Calculated properties

r²SCAN, with a core hole run on CuO3Ta (R-3c, No. 167), element: O finished: site-averaged oxygen 1s XPS binding energy calculated with a core hole = 530.24 eV, site-to-site spread in O 1s binding energy (max − min) = 0.00 eV